DFT results

- Ga migration along the hcp Ru (10-12)[1-210] symmetric tilt GB: RPBE (remark: the same calculation in r2SCAN missed its lab check; may depend on the cell's width) migration activation energy E_m of interstitial(cy) Ga parallel to [10-1-1] 1.50 eV